Computed values

| compound | symmetry | case | theory | volume [Å³ per atom] |
|---|---|---|---|---|
| LaY₂LuO₆ | P3m1 | -1% (0001) biaxial strain | HSE | 13.9 |
| PbSi₅C₄Ge₂ | P3m1 | - | PET-MAD-S 1.6 (machine-learned potential) | 14.8 |
| TaMo2S5Se | P3m1 | - | r2SCAN+D3(BJ) | 18.7 |
| SrPtP | P6̄m2 | - | mBEEF | 22.0 |
| HfRh₂Cu | Fm3̄m | - | HISS+SOC | 14.8 |
| SrCuGe | P6₃/mmc | -0.8% (112̄0) biaxial strain | r2SCAN+D3(BJ)-ATM | 22.8 |
| NiCu₃Al₂ | P3̄m1 | - | GGA-PBEsol | 12.4 |
| HfNb₂Ru₃ | P4/mmm | - | BEEF-vdW | 16.4 |
| InGeTe | C2/m | - | optPBE-vdW | 33.1 |
| Al₅NAsP₂Sb | Cm | - | r²SCAN | 19.9 |
| Au₃SnBi₂ | Fmmm | - | GGA-PBEsol | 24.2 |
| Cd₄MgSe₄Te | Imm2 | - | GGA-PBEsol | 29.0 |
| Ca₂TeO | P4/mmm | - | GGA-PBEsol | 24.0 |
| SrLuAuS₃ | Cmcm | - | PET-OMAD-S (machine-learned potential) | 21.5 |
| Sc2ZrGa | P4/mmm | - | SevenNet-l3i5 (machine-learned potential) | 22.1 |
| Cs₂AuI | R3m | - | WC | 50.4 |
| RbLiCdF₆ | P312 | - | r²SCAN | 16.9 |
| Cs₄OCl₂ | I4/mmm | - | N12 | 41.4 |
| ScZrRhCu | F4̄3m | under 6 GPa pressure | r2SCAN+D3(BJ)-ATM | 16.4 |
| MgAc2O4 | I4/mmm | - | HSE | 14.5 |
| ZrV₃C₂N₂ | Pmmm | - | r²SCAN | 9.7 |
| Tl3SbS3 | Cm | - | LDA | 28.9 |
| AlNbO₄ | Cmmm | +2% (100) biaxial strain | r²SCAN | 10.7 |
| ordered MgAs₀.₅P₃.₅ | P1 | -2% (001) biaxial strain | GGA-PBEsol | 19.2 |
| KGaH | R3̄m | - | WC | 21.3 |
| Sc₂InAlN₄ | R3̄m | - | rMS-RPBEl | 11.2 |
| Ni3InAl2 | P4/mmm | - | HSE12s | 12.8 |
| HfSe | P6̄m2 | - | PBEsol+SOC | 18.7 |
| CsCl-type PdIn | - | - | GGA-PBEsol | 17.1 |
| Sc6Sn2C | Fm-3m | - | HSE12 | 20.5 |
| SbGa₃P₄ | P3m1 | - | LDA | 21.9 |
| W₈NbMo | P1̄ | - | PET-OMat-S (machine-learned potential) | 16.3 |